DFT (r2SCAN) run on Mn2GaO6 in Pbcn finished: magnetic moment = 0.6 μB per atom
a search for surface states (r²SCAN) run on Cu1 Ga1 O8 W2 in C2/c finished: computed total in-gap energy width of surface states = 0.00 eV, computed in-gap extent of occupied surface states above the bulk VBM = 0.00 eV, computed extent of unoccupied surface states into the band gap = 0.00 eV